First-principles data

We ran SCAN+rVV10 on Mg2PbGeAs4 (I-4) and found that its formation energy is -0.3 eV/atom. We ran DFT-PBEsol on LiCu2Si (Fm-3m) (remark: without LO-TO splitting) and found that its highest zone-center phonon is 447 cm-1. We ran PET-MAD-S 1.6 (machine-learned potential) on Al2AsSb (R3m) (-1% uniaxial strain along [11-20]) and found that its volume is 26 Å³/atom. We ran r²SCAN+rVV10 on AlBNAs (Amm2) (remark: doubtful) and found that its hole mass (harmonic mean over directions) is 0.358 m_e. When BaZnAl3 (I4mm) is calculated with PET-OMat-S (machine-learned potential), the elastic constant C44 is 44.52 GPa, the Poisson's ratio (Hill average) is 0.205, the longitudinal speed of sound in a polycrystal is 4.788 km/s, the transverse speed of sound in a polycrystal is 2.917 km/s and the elastic Debye temperature is 337.0 K. We ran DFT-PBEsol on NbPtCu2 (P4/mmm) and found that its elastic Debye temperature is 197.0 K. We ran LDA+U on FeHfF6 (R-3m) and found that its magnetic moment is 0.5 μB/atom. We ran PBEsol+D3(BJ) on NaTlS (P3m1) and found that its elastic constant C13 is 20.58 GPa, its elastic constant C33 is 34.49 GPa, its elastic constant C44 is 13.33 GPa, its Poisson's ratio (Hill average) is 0.314, its longitudinal speed of sound in a polycrystal is 2.667 km/s and its transverse speed of sound in a polycrystal is 1.390 km/s. We ran EAM (force field) on Ta2Mo3W (Cmmm) and found that its bulk modulus is 243 GPa. When HfNbTi2C4 (Cmmm) is calculated with HSE03, the calculated band gap is 0.0 eV. When InSn7 (I-42m) is calculated with DFT-PBEsol, the density of states within about 0.2 eV of the Fermi level is 0.448 states/eV per atom. We ran GAM on Hf2GaN (P6_3/mmc) (+1% strain applied along the [1-100] axis) and found that its volume is 16 Å³/atom.